[optB86b-vdW on r2SCAN geometries] aluminum (space group Fm-3m, No. 225), potassium diffusing by the vacancy mechanism, on the Al sublattice, in a pair with one Al vacancy (remark: the same calculation in r2SCAN missed its lab check on differences between solutes): Q with thermal equilibrium vacancies = 0.58 eV, activation energy of diffusion at a fixed vacancy concentration = 0.06 eV
[ωB97X-D3(BJ)] TS of the protolysis RhF6(g) + HCOOH(g) → Rh(HCOO)F5(g) + HF(g), quartet path, step 1 of 3: magnitude of ν_imag = 125 cm⁻¹, length of the additional F-O bond between the two reactants = 2.04 angstrom, bond order (Mayer) of the additional F···O bonding interaction between the reactants = 0.31, q_Hirshfeld (first reactant fragment) = -0.26 e, Nα − Nβ on the first reactant fragment = 2.75
[r2SCAN+rVV10] C diffusion in bulk Ru (remark: the same calculation in r2SCAN missed its lab check): Q (formation + migration) = 1.49 eV
[HSE06//r2SCAN+rVV10] a rearranged form of bare β-Si3N4(0001), after replacing 4.0 N per nm² by 3 Br each, 1.50 nm² cell (remark: a rebuilt layer, which a real surface needn't reach): ΔV_vac relative to the unmodified surface, referenced to the bulk-like potential in the slab interior = 0.22 eV